Computed values

Compound; Space group; System; Functional; Remark; Maximum zone-center phonon frequency (no LO-TO splitting) [cm-1]
rhombohedral CdZn2In2O6; R3m, #160; biaxial ε∥ = -3%, (11-20) plane; SevenNet-0 (machine-learned potential); without LO-TO splitting; 632